| crystal | case | method | remark | result |
|---|---|---|---|---|
| amorphous InGaZnO4 with 6.9 OH per nm² | band of the symmetric C-H stretch of CH3 bonded to C (3 modes per cell) at the reacting site before the step O-H* + O-SiH2(NHtBu)* → (O)2SiH2* + tBuNH2 (earlier: SiH2(NHtBu)2 binds at O-H and loses NHtBu as tBuNH2), 1.2 nm² cell | r2SCAN+rVV10 | such values missed their lab check in r2SCAN+rVV10; one small patch, and a learned potential made the glass | intensity-weighted average harmonic wavenumber 2993 cm⁻¹; anharmonic vibrational frequency in the Morse approximation 2863 cm⁻¹; ν̃_harm with H replaced by ²H 2151 cm⁻¹ |
| the gas-phase protolysis GeH4 + CH3CH2OH → GeH3OCH2CH3 + H2 | - | r2SCAN-D4//ωB97X-D3(BJ) | the same calculation in ωB97M-V missed its lab check on activation energies | enthalpy barrier at 298 K with respect to the free reactants on the singlet potential energy surface 158.4 kJ/mol |